Formula	Space group	Functional	Energy required to release solid zinc in the random-phase approximation [eV per Zn atom]
Zn5Rh	Immm, #71	the RPA on a reaction (on r²SCAN's orbitals)	0.02
Zn3Rh	I4/mmm, #139	the RPA on a reaction (on r²SCAN's orbitals)	0.03